DFT results

MnTi3N4 (Pm-3m, no. 221) | the RPA on formation and cohesion (on r2SCAN's orbitals) | cohesive energy E_coh from ACFDT-RPA 5.84 eV atom⁻¹